DFT results

tetragonal GaZr₂ (space group I4/mcm) was studied in DFT (r2SCAN), where its elastic constant C33 equals 192.3 GPa, its elastic constant C44 equals 87.01 GPa, its Poisson's ratio (Hill average) equals 0.262, its longitudinal speed of sound in a polycrystal equals 5.345 km/s, its transverse speed of sound in a polycrystal equals 3.037 km/s and its elastic Debye temperature equals 368.1 K.

trigonal Mo₂W₃Nb₄ (space group P3̄m1) was studied in DFT-PBEsol, where its elastic constant C33 equals 353.1 GPa, its elastic constant C44 equals 117.3 GPa, its Poisson's ratio (Hill average) equals 0.323, its longitudinal speed of sound in a polycrystal equals 5.495 km/s, its transverse speed of sound in a polycrystal equals 2.809 km/s and its elastic Debye temperature equals 369.3 K.

Within DFT-PBEsol, Ta3Mo5 (space group I4/mmm) is found to have an elastic constant C33 of 446.0 GPa, an elastic constant C44 of 93.93 GPa, a Poisson's ratio (Hill average) of 0.314, a longitudinal speed of sound in a polycrystal of 5.513 km/s, a transverse speed of sound in a polycrystal of 2.873 km/s and an elastic Debye temperature of 379.3 K.

SrPd2As4 (space group I4/mmm) was studied in DFT-PBEsol, where its elastic constant C33 equals 115.5 GPa, its elastic constant C44 equals 2.84 GPa, its highest zone-centre vibration of the computed cell equals 277.0 cm⁻¹, its Poisson's ratio (Hill average) equals 0.435, its longitudinal speed of sound in a polycrystal equals 3.881 km/s and its transverse speed of sound in a polycrystal equals 1.314 km/s.

Within HISS, tetragonal YCaSe₂ (space group P4/mmm) is found to have an elastic constant C33 of 165.0 GPa, an elastic constant C44 of 33.03 GPa and a Poisson's ratio (Hill average) of 0.235.

trigonal Ti₂NbSiC₄ (space group P3m1) was studied in DFT-PBEsol, where its elastic constant C33 equals 314.4 GPa, its elastic constant C44 equals 44.79 GPa, its Poisson's ratio (Hill average) equals 0.343, its longitudinal speed of sound in a polycrystal equals 7.846 km/s, its transverse speed of sound in a polycrystal equals 3.833 km/s and its elastic Debye temperature equals 553.3 K.

tetragonal RhMn₄Ta₅ (space group P4/mmm) was studied in DFT-PBEsol, where its elastic constant C33 equals 363.6 GPa, its elastic constant C44 equals 81.25 GPa, its Poisson's ratio (Hill average) equals 0.340, its longitudinal speed of sound in a polycrystal equals 5.147 km/s, its transverse speed of sound in a polycrystal equals 2.537 km/s and its elastic Debye temperature equals 350.1 K.

Within DFT-PBEsol, SnGe3Si3 (space group R3m) is found to have an elastic constant C33 of 148.7 GPa, an elastic constant C44 of 40.59 GPa, a Poisson's ratio (Hill average) of 0.243 and a Vickers hardness (empirical estimate) of 6.573 GPa.

Within DFT-PBEsol, Sc4FeGa3 (space group P4/mmm) is found to have an elastic constant C33 of 121.3 GPa, an elastic constant C44 of 71.67 GPa, a Poisson's ratio (Hill average) of 0.264, a longitudinal speed of sound in a polycrystal of 5.576 km/s, a transverse speed of sound in a polycrystal of 3.159 km/s and an elastic Debye temperature of 405.2 K.

Within DFT-PBEsol, trigonal CdGeTeO₆ (space group P312) is found to have an elastic constant C33 of 145.5 GPa, an elastic constant C44 of 37.55 GPa, a Poisson's ratio (Hill average) of 0.315, a longitudinal speed of sound in a polycrystal of 5.694 km/s, a transverse speed of sound in a polycrystal of 2.961 km/s and an elastic Debye temperature of 431.1 K.

Within DFT-PBEsol, tetragonal Sn₃Ga₂Zn₃N₈ (space group P4̄) is found to have an elastic constant C33 of 209.5 GPa, an elastic constant C44 of 106.1 GPa and a Poisson's ratio (Hill average) of 0.299.

tetragonal Ru₂ScGe₂ (space group I4/mmm) was studied in hybrid DFT (HSE06), where its elastic constant C33 equals 249.0 GPa, its elastic constant C44 equals 33.30 GPa and its Poisson's ratio (Hill average) equals 0.349.

IrO2 (space group P42/mnm) was studied in DFT-PBEsol, where its elastic constant C33 equals 666.2 GPa, its elastic constant C44 equals 112.1 GPa and its Poisson's ratio (Hill average) equals 0.344.

Within DFT (r2SCAN), HfAgZn (space group P-62m) is found to have an elastic constant C33 of 124.2 GPa, an elastic constant C44 of 48.00 GPa, a Poisson's ratio (Hill average) of 0.338, a longitudinal speed of sound in a polycrystal of 3.958 km/s, a transverse speed of sound in a polycrystal of 1.957 km/s and an elastic Debye temperature of 252.1 K.

Within DFT-PBEsol, tetragonal GaNi₇P₂ (space group I4/mmm) is found to have an elastic constant C33 of 298.9 GPa, an elastic constant C44 of 101.2 GPa, a Poisson's ratio (Hill average) of 0.326, a longitudinal speed of sound in a polycrystal of 6.331 km/s, a transverse speed of sound in a polycrystal of 3.219 km/s and an elastic Debye temperature of 478.4 K.

Within DFT-PBEsol, tetragonal RuZr₅ (space group P4/mmm) is found to have an elastic constant C33 of 142.1 GPa, an elastic constant C44 of 60.25 GPa, a Poisson's ratio (Hill average) of 0.313, a longitudinal speed of sound in a polycrystal of 4.919 km/s, a transverse speed of sound in a polycrystal of 2.568 km/s and an elastic Debye temperature of 313.1 K.

tetragonal Pt₂RuNb (space group P4/mmm) was studied in hybrid DFT (HSE06), where its elastic constant C33 equals 467.3 GPa, its elastic constant C44 equals 190.4 GPa and its Poisson's ratio (Hill average) equals 0.273.

Within DFT-PBEsol, tetragonal InZn₂Hf₃ (space group P4/mmm) is found to have an elastic constant C33 of 166.4 GPa, an elastic constant C44 of 79.09 GPa, a Poisson's ratio (Hill average) of 0.294, a longitudinal speed of sound in a polycrystal of 4.006 km/s, a transverse speed of sound in a polycrystal of 2.164 km/s and an elastic Debye temperature of 272.1 K.

Within hybrid DFT (HSE06), Zr2Nb2CN (space group P4mm) is found to have an elastic constant C33 of 316.5 GPa, an elastic constant C44 of 77.97 GPa and a Poisson's ratio (Hill average) of 0.291.

Within DFT-PBEsol, rhombohedral Ni₆Ti₇ (space group R3̄m) is found to have an elastic constant C33 of 247.9 GPa, an elastic constant C44 of 56.47 GPa, a Poisson's ratio (Hill average) of 0.303, a longitudinal speed of sound in a polycrystal of 6.388 km/s, a transverse speed of sound in a polycrystal of 3.393 km/s and an elastic Debye temperature of 477.7 K.

tetragonal Mn₂WTa₃ (space group P4/mmm) was studied in DFT-PBEsol, where its elastic constant C33 equals 448.2 GPa, its elastic constant C44 equals 80.23 GPa, its Poisson's ratio (Hill average) equals 0.333, its longitudinal speed of sound in a polycrystal equals 4.978 km/s, its transverse speed of sound in a polycrystal equals 2.493 km/s and its elastic Debye temperature equals 338.7 K.

Within DFT-PBEsol, hexagonal Rh₅W (space group P6̄2m) is found to have an elastic constant C33 of 573.9 GPa, an elastic constant C44 of 115.3 GPa, a Poisson's ratio (Hill average) of 0.303, a longitudinal speed of sound in a polycrystal of 5.964 km/s, a transverse speed of sound in a polycrystal of 3.172 km/s and an elastic Debye temperature of 440.3 K.

rhombohedral AlZn₂AgSc₄ (space group R3̄m) was studied in DFT-PBEsol, where its elastic constant C33 equals 178.9 GPa, its elastic constant C44 equals 38.51 GPa, its Poisson's ratio (Hill average) equals 0.284, its longitudinal speed of sound in a polycrystal equals 5.340 km/s, its transverse speed of sound in a polycrystal equals 2.932 km/s and its elastic Debye temperature equals 367.3 K.

Within DFT-PBEsol, tetragonal Sn₂Co₄ScGe₄ (space group I4̄2m) is found to have an elastic constant C33 of 232.4 GPa, an elastic constant C44 of 71.19 GPa, a Poisson's ratio (Hill average) of 0.301, a longitudinal speed of sound in a polycrystal of 5.355 km/s, a transverse speed of sound in a polycrystal of 2.856 km/s and an elastic Debye temperature of 379.5 K.